Computed values

At the r²SCAN+rVV10 level, polar orthorhombic (Pca21) HfO₂ with Sc on 3.12% of the cation sites and Nb on 3.12% of the cation sites (stress-free, one quasi-random Hf30ScNbO64 cell, single domain, axis 1 the long one and 3 along the polarization as counted from fluorite) (remark: not checked against measurements) shows an elastic tensor component C44 of 97 GPa, an elastic tensor component C55 of 98 GPa and an elastic tensor component C66 of 140 GPa.
At the HSE06 level, Rh_Mo defect in a free-standing 2H-MoS₂ monolayer (remark: such sites, shapes and spins missed their lab check) shows a N_↑ − N_↓ (q = 0) of 1 Bohr magnetons, a Rh–S bond length to the nearest neighbor (q = 0) of 2.27 angstrom, a q_Bader(Rh), charge state 0 of 0.34 e, a N_↑ − N_↓ (q = -1) of 0.0 Bohr magnetons, a Rh–S bond length to the nearest neighbor (q = -1) of 2.27 angstrom and a q_Bader(Rh), charge state -1 of 0.34 e.